ZrSiC<sub>2</sub> [P6<sub>3</sub>mc, no. 186] | PBEsol | energy of formation 0.0 eV per atom
ordered AgAl<sub>0.25</sub>Ga<sub>0.75</sub>O<sub>2</sub> [P-3m1, no. 164] | PBE | volume 12 Å³ per atom
CSiO<sub>4</sub> [I4<sub>1</sub>md, no. 109] | PBEsol | energy of formation -1.9 eV per atom
CaMgTe<sub>4</sub> [P2<sub>1</sub>/c, no. 14] | LDA (remark: doubtful: it includes the strain energy of another functional's geometry) | energy of formation -0.8 eV per atom
ilmenite-type MnGeO<sub>3</sub>, uniaxial [0001] strain of -2.4% | LDA | calculated smallest direct gap 1.070 eV
ordered W<sub>0.5</sub>Mo<sub>0.5</sub>O<sub>3</sub> [Amm2, no. 38], +3% strain along the [010] axis, no transverse cell relaxation | PBE0@PBE | calculated band gap 3.9 eV
Zr<sub>2</sub>MoRh<sub>3</sub> [R-3m, no. 166], +3% (0001) biaxial strain | PBEsol | calculated band gap 0.0 eV
LiInO<sub>2</sub> [P-6m2, no. 187] | LDA (remark: doubtful: the gap is so narrow that the bands may be inverted) | mean electron mass 0.13 electron masses
ordered W<sub>0.25</sub>Mo<sub>0.75</sub>S<sub>2</sub> [P-6m2, no. 187] | PET-OMat-S+D3(BJ) (machine-learned potential) | elastic constant C44 12.86 GPa | Poisson's ratio (Hill average) 0.240
body-centered cubic Ba | SCAN | density of states within about 0.2 eV of the Fermi level 1.221 states/eV per atom | mean Fermi velocity 3.906 10⁵ m/s | shear modulus (Hill average) 5.86 GPa | Young's modulus (Hill average) 14.27 GPa | elastic constant C11 12.34 GPa | elastic constant C12 6.48 GPa [experiment: shear modulus 5 GPa, Young's modulus 12.65 GPa (bcc), C11 12.6 GPa (single crystal), C12 8 GPa (single crystal)]
VHI [P6<sub>3</sub>/mmc, no. 194], pressurized to 4 GPa | LDA | net moment 1.0 μB per atom
Zn<sub>3</sub>S<sub>2</sub>Se [C222, no. 21] | Stillinger-Weber (force field) (remark: doubtful: it relaxed to a cell whose proportions differ from the given one's by over 8%) | volume 19 Å³ per atom